Task: estimate the vdW-DF result for tetragonal Ca4 Li2 N1 P1 Se2 (I4/mmm).
Answer: harmonic average of the effective mass of holes over crystal directions 0.407 m_e and maximum zone-centre phonon frequency ω_max of the modelled cell 670.8 cm^-1

Task: estimate the DFT (r2SCAN) result for InSbO4 (I-4) (remark: doubtful: it relaxed to a cell whose proportions differ from the given one's by over 8%).
Answer: theoretical band gap 2.85 eV

Task: estimate the TPSSh result for rutile GeO2 (P42/mnm) (-2.25% biaxial strain in the (110) plane, other dimensions held).
Answer: theoretical band gap 3.73 eV
Experiment gives unstrained GeO2 (rutile, P42/mnm) a band gap of 4.68 eV.

Task: estimate the BEEF-vdW result for tetragonal Li2 W3 (I4/mmm).
Answer: density of states within about 0.4 eV of the Fermi energy 0.847 states/eV per atom